1. amorphous InGaZnO_x (In/Ga/Zn molar ratio 3/1/1), In atom (bonded to 6 O at 2.09 to 2.50 Å), defect-free, quenched sample 8: LAK on r2SCAN geometries (remark: such values missed their lab check, which had only other elements; a learned potential made the glass) quadrupole coupling C_Q of ¹¹⁵In -238 MHz
2. F-covered α-cristobalite SiO$_2$(101), 4.9 F per nm², etch step (*O)SiF3 + F(g) → *O• + SiF4(g) (F• breaking the last Si-O back bond, from the Si side; once the site has reacted with 2 HF), 1.63 nm² cell: HSE06-D3(BJ)//r2SCAN+rVV10 (remark: not checked against measurements) adsorption energy before reaction (negative if bound) -0.04 eV, reaction energy (from the separated reactants to the separated products) -0.53 eV, reaction energy (from the separated reactants to the adsorbed products, before desorption) -0.88 eV, desorption energy of the gaseous product 0.35 eV
3. indium zinc oxide (amorphous, 1 In per 1 Zn), O atom (bonded to 1 In and 3 Zn; 3.55 Å from the defect) at interstitial H (charge -1; as H on metal; nearest metals In at 1.8 Å, In at 1.9 Å, Zn at 2.9 Å, Zn at 3.0 Å and Zn at 3.2 Å): LAK on r2SCAN geometries (remark: such values missed their lab check; a learned potential made the glass; usually not the lowest form at this charge) quadrupole coupling C_Q of ¹⁷O 2.72 MHz
4. unmodified platinum (111), ordered monolayer of the carboxylic acid C5H10O2 (R-COOH → RCOO* + ½ H2, R = butyl), 5 molecules per nm², 1 per cell: optB88-vdW on rev-vdW-DF2 geometries (remark: not checked against measurements) reaction energy per molecule (from the uncoated surface and the gas, negative if favourable) -0.71 eV
5. perovskite CaTiO$_3$ with 4 K on the Ca site and 4 Ta on the Ti site in 8 formula units, one quasi-random cell, stress-free, space group P1: r2SCAN+rVV10 (remark: not checked against measurements) effective coordination number of K 10.9, largest displacement of K from its ideal site 0.10 Å, mean bond length of Ti 1.949 Å, shortest bond of Ti 1.813 Å, effective coordination number of Ti 5.6, largest displacement of Ti from its ideal site 0.13 Å
6. Si(100)-(2×1) with one OH and one H on each dimer, all OH on the same side of the dimer row, one impact of a neutral 25 eV Ar atom, incident along the normal, aimed at a point 0.1 Å from the highest Si atom, on a line that passes 0.97 Å from H 2.0 Å above the top and 0.73 Å from O 1.5 Å above the top, slab at 0 K: r2SCAN+rVV10 on r2SCAN geometries (remark: not checked against measurements; a longer run might end differently; one trajectory, not a mean) lasting energy change (of the relaxed slab and whatever left it, at rest, over the untouched slab and the free projectile) 3.33 eV
7. Al(N(CH$_3$)$_2$)2Cp adsorbed on NiAl(100) with Al termination: rev-vdW-DF2 (remark: this method missed its lab check on binding energies; an adsorbate's ring lies on the surface, and has nearly left its metal) harmonic free energy of adsorption at 10 Pa (200 °C) -2.49 eV, harmonic free energy of adsorption at 10 Pa (300 °C) -2.11 eV, harmonic free energy of adsorption at 10 Pa (400 °C) -1.73 eV
8. a Si dangling bond (backed by two C and one N) with added O near the interface of nitrided SiO2 on 4H-SiC(11-20), 0.7 Å into the 4H-SiC from interface 2: DFT (r2SCAN) (remark: one site in one model; shallow levels aren't counted; a lower structure may be missing) stable charge with the Fermi level at the VBM of 4H-SiC 0.00 e, stable charge with the Fermi level at the CBM of 4H-SiC -1 e